Calculated properties

| Crystal | Symmetry | Functional | Electron density of states mass [m_e] | Effective density of conduction states at 300 K [per cm³] | Distance to the next conduction band [eV] | Hole mass [m_e] | Hole density of states mass [m_e] | Effective density of valence states at 300 K [per cm³] |
|---|---|---|---|---|---|---|---|---|
| Cu₆NbVTe₈ | P4̄2m | r2SCAN+rVV10 | 2.1 | 7.5e+19 | 0.06 | 0.56 | 1.0 | 2.6e+19 |
| Li₂RaGeS₄ | I4̄2m | DFT (r2SCAN) | 0.48 | 8.2e+18 | 2.04 | 1.3 | 1.2 | 3.3e+19 |